Simulation summary

r²SCAN predicts that LiYRhBi in F-43m, #216 has a ΔH_f of -0.75 eV atom⁻¹.
SevenNet-0 (machine-learned potential) gives BaNi2Ga2 in I4/mmm a ΔH_f of -0.29 eV atom⁻¹.
PBEsol predicts that Ca3SnTe4 in Pm-3m, #221 has a ΔH_f of -1.29 eV atom⁻¹.
mBEEF predicts that Pb2TiZrO6 in P4mm (remark: doubtful: it relaxed to a cell whose proportions differ from the given one's by over 8%) has a ΔH_f of -2.59 eV atom⁻¹.
r2SCAN+SOC gives Cs4BeBi2 in R-3m, #166 a ΔH_f of -0.43 eV atom⁻¹.
r2SCAN+rVV10 predicts that LiBiS in P21/m has a ΔH_f of -0.84 eV atom⁻¹.
PBEsol+D3(BJ) gives Na2CdBr4 in Cmmm, #65 a ΔH_f of -1.49 eV atom⁻¹.
PBEsol gives Ti4SnN2O in P-6m2 a ΔH_f of -1.75 eV atom⁻¹.
r2SCAN+SOC gives WTi2VC4 in R3m, #160 (remark: doubtful: it includes the strain energy of another functional's geometry) a ΔH_f of -0.65 eV atom⁻¹.
r²SCAN gives Al4AsP3 in Amm2, #38 a ΔH_f of -0.71 eV atom⁻¹.
rVV10 predicts that TbSBr in Pmmn, #59 (remark: not the ground state) has a ΔH_f of -2.17 eV atom⁻¹.
MS1 predicts that Na2HgSiS4 in I-42m, #121 has a ΔH_f of -0.83 eV atom⁻¹.